Calculated properties

We ran MACE-MPA-0 (machine-learned potential) on YPd5S (P4/mmm) and found that its lowest optical phonon at the zone centre (negative if imaginary) is 80.95 cm⁻¹.
We ran r2SCAN on FeCo2Ni (P4/mmm) (on the lattice of WCo2Ni) and found that its density of states within about 0.2 eV of the Fermi level is 0.742 states/eV per atom, its mean Fermi velocity is 4.055 10⁵ m/s, its spin polarisation near the Fermi level is -66.27 %, its shear modulus (Hill average) is 58.85 GPa, its Young's modulus (Hill average) is 157.9 GPa and its elastic constant C11 is 186.1 GPa.
We ran MACE-MPA-0 (machine-learned potential) on CsLaS2 (P63/mmc) (remark: without LO-TO splitting) and found that its highest zone-center phonon is 268 cm⁻¹.
When ordered TaNiAl0.5In0.5 (P-4m2) is calculated with HISS, the calculated smallest direct gap is 0.341 eV.
We ran r2SCAN on BaCa3Ge4O12 (Pm) and found that its calculated smallest direct gap is 1.950 eV.
When σ-Ta2Al (P42/mnm) (+3.6% biaxial strain in the (110) plane) is calculated with r2SCAN, the volume is 17.8 Å³ per atom.
When L21 MnFe2Si (+1.5% biaxial strain in the (001) plane) is calculated with LDA+SOC, the magnetic moment is 0.75 μB per atom. When unstrained MnFe2Si (L2_1, Fm-3m) is measured, the saturation moment per atom is 0.44 μB.
We ran PET-MAD-S 1.6 (machine-learned potential) on Na5InF8 (I-4) and found that its bulk modulus is 60 GPa.